DFT results

cobalt disilicide (space group Fm-3m), fluorite-type structure, in tension along [111], other stresses relaxed / r²SCAN (remark: the structure may change to another form before the highest stress) / ε_trans along [1-10] at ε_axial = +9.4% -2.8 % / ε_trans along [1-10] at ε_axial = +10% -3.0 % / ε_trans along [1-10] at ε_axial = +12.5% -3.5 % / ε_trans along [1-10] at ε_axial = +15% -3.9 % / ε_trans along [1-10] at ε_axial = +17.5% -4.3 % / ε_trans along [1-10] at ε_axial = +20% -4.6 %
aqueous-phase [Ru(C3H10N2)(H2O)4]3+, octahedral, doublet, ligand bound by 2 amine N; ligand, in any protonation state: 1,3-diaminopropane / B3LYP-D4/C-PCM with 12 explicit outer waters / mean ruthenium–amine nitrogen bond length 2.079 Å / d_avg(Ru–OH₂) 2.075 Å / number of solute–outer water hydrogen bonds with the solute as donor 9 / number of hydrogen bonds accepted from outer-sphere water molecules 1
zirconium diarsenide (space group Pnma), r2SCAN structure, axes b < a < c / r2SCAN + spin-orbit coupling / Fermi velocity averaged over the Fermi surface 4.84 ×10⁵ m/s
Mo (110), bare, reaction MoCl5 → MoCl4* + Cl* at a full inhibitor layer of benzotriazole (bound by benzotriazole → C6H5N3*; 2.0 per nm²), less one molecule per cell,, 1.54 nm² cell / r2SCAN+rVV10 (remark: not checked against measurements; other bonds change too) / E(adsorbed products) − E(separated reactants) -7.27 eV
4H-silicon carbide, complex formed by a sulfur-for-carbon substitution and a vanadium-for-silicon substitution, 4H polytype, charge +2, Cs but nearly C3v symmetry, atom: the defect's S, with 3 Si and 1 V as neighbours / r²SCAN / single-atom spring constant k_max along the stiffest direction with all other atoms clamped 18.9 eV/Å² / on-site force constant along the intermediate principal axis (all other atoms fixed) 18.6 eV/Å² / on-site force constant along the softest direction (all other atoms fixed) 16.6 eV/Å²
bare Si(100), with buckled dimers (p(2×2)), O atom (bonded to C, and to Si of the surface; O-C 1.20 Å, O-surface Si 1.95 Å) of intact adsorbed Cr(CO)6, coverage 0.85 per nm² / r2SCAN ΔSCF on r2SCAN+rVV10 geometries (remark: not checked against measurements; less sure, as electrons probably drifted into a level that the hole pulls down) / O 1s core-level shift with respect to C-bound O in gaseous Cr(CO)6 -1.11 eV / O 1s final-state shift (screening part only) vs. C-bonded O in Cr(CO)6(g) -1.95 eV
amorphous Al2O3 surface with an OH density of 7.2 nm⁻², reaction [C2H2N3]* + Mo(CO)6 → [C2H2N3]Mo(CO)5* + CO at a full inhibitor layer of 1,2,4-triazole (bound by triazole + OH* → C2H2N3* + H2O; 2.7 per nm²), 1.11 nm² cell, gas at 10 Pa / transition-state theory on HSE06-D3(BJ)//r2SCAN+rVV10 (remark: not checked against measurements; an unconfirmed saddle; one patch of a glass that a learned potential made; the slab has a lower form; with estimated vibrations) / log₁₀ of the net reaction rate per surface site (s⁻¹) at 150 °C, side reactions ignored -11.5 / log₁₀ of the net reaction rate per surface site (s⁻¹) at 250 °C, side reactions ignored -9.3 / log₁₀ of the net reaction rate per surface site (s⁻¹) at 350 °C, side reactions ignored -7.7
ion-pair production in the gas phase (e + WHF2 → WF2⁺ + H⁻ + e) / PBE0-D3(BJ)//ωB97X-D3(BJ) (remark: not checked against measurements; a ground state's spin is unsure) / minimum energy thermochemically required for the reaction at 0 K 10.49 eV
isolated system of one neutral manganese atom and one neutral krypton atom, lowest electronic state found, spin-unrestricted / scalar-relativistic Hartree-Fock (remark: unlike r2SCAN's) / excess of α over β electrons at an interatomic distance of 1.3 Å 5 / excess of α over β electrons at an interatomic distance of 1.4 Å 5 / excess of α over β electrons at an interatomic distance of 1.5 Å 5
gas-phase reaction AlH(N(CH3)2)2 → AlH2(N(CH3)2) + CH3NCH2 / RPBE//PBE0-D3(BJ) (remark: the same calculation in ωB97M-V missed its lab check on main-group barriers) / ΔH‡(298 K), single step 158.6 kJ/mol
Cu in place of one Nb atom in the top plane of the Nb(110) surface / rev-vdW-DF2 / Cu height above the topmost atoms of the clean surface -0.13 Å / off-site relaxation distance of copper 0.13 Å / distance between Cu and the closest Nb atom 2.67 Å / partial charge on Cu from Bader analysis -0.67 e / largest shift in a host atom's position 0.09 Å
monoclinic hafnia (space group P2_1/c), C_{i}, in the growth that favours it most, with chemical potentials relative to the elements of 0 eV for C / r2SCAN with HSE06 band edges (remark: a lower state may be missing; not checked against measurements) / defect formation energy of the +3 charge state for E_F at the valence band edge -2.15 eV / defect formation energy of the +2 charge state for E_F at the valence band edge -0.95 eV / defect formation energy of the +1 charge state for E_F at the valence band edge 2.37 eV / defect formation energy of the 0 charge state for E_F at the valence band edge 5.91 eV / formation energy with the Fermi level at midgap 4.73 eV
isolated system of one neutral calcium atom and one neutral thallium atom, lowest electronic state found, head-on collision, by centre-of-mass energy / scalar-relativistic r2SCAN (remark: not checked against measurements; lacks spin-orbit coupling, which matters here) / classical turning point at 1 eV 2.286 Å / classical turning point at 3 eV 2.083 Å / classical turning point at 10 eV 1.781 Å / classical turning point at 30 eV 1.476 Å / classical turning point at 100 eV 1.150 Å
an extra Ru atom in amorphous Ti35Al15N50, relaxed from the largest voids, mean over sites / PBEsol on r2SCAN geometries (remark: not checked against measurements; a learned potential made the glass) / solution energy with respect to elemental bulk Ru 1.12 eV
amorphous gallium-zinc oxide (1:1 Ga:Zn), Zn atom (bonded to 4 O; 3.65 Å from the defect) at interstitial H (charge -1; as H on metal; nearest metals Ga at 1.6 Å, Zn at 2.4 Å, Ga at 3.0 Å, Ga at 3.2 Å and Zn at 3.3 Å) / LAK on r2SCAN geometries (remark: such values missed their lab check; a learned potential made the glass; usually not the lowest form at this charge) / ⁶⁷Zn C_Q 21.2 MHz
fluorinated bixbyite In2O3(111) with a bridging F density of 3.4 nm⁻², after 2-for-1 replacement of 1.1 O nm⁻² by F, reaction O(surface) + F2(g) → 2 F(surface) + 1/2 O2(g), 1.78 nm² cell / HSE06//r2SCAN+rVV10 (remark: not checked against measurements) / ΔE_r averaged over coverage from 0 to this value -4.39 eV